{"formula": "trigonal Ni(NO₃)₂", "sg": "No. 154", "xc": "r2SCAN+U+rVV10", "calculated energy band gap [eV]": 3.78}
{"formula": "orthorhombic La₂Ga₄O₉", "sg": "No. 55", "xc": "r2SCANh", "calculated energy band gap [eV]": 4.37}
{"formula": "Cs24Sn7As2Te23", "sg": "P1", "xc": "HSEsol", "calculated energy band gap [eV]": 1.62}
{"formula": "monoclinic Cu₂GeTeSe₂", "sg": "No. 9", "xc": "DFT-HSE06", "calculated energy band gap [eV]": 0.73}
{"formula": "Y7Cu16TaO32", "sg": "P2", "xc": "r2SCAN+U", "calculated energy band gap [eV]": 0.00}
{"formula": "tetragonal Na₃LiBa₄Te₄F₄", "sg": "No. 111", "xc": "r2SCAN+rVV10", "calculated energy band gap [eV]": 3.18}
{"formula": "monoclinic Be₇HgPo₆Te₂", "sg": "No. 5", "xc": "DFT-HSE06", "calculated energy band gap [eV]": 2.09}
{"formula": "monoclinic LiCa₂AlAs₂Se", "sg": "No. 10", "xc": "DD-r2SCANH with spin-orbit coupling", "calculated energy band gap [eV]": 1.90}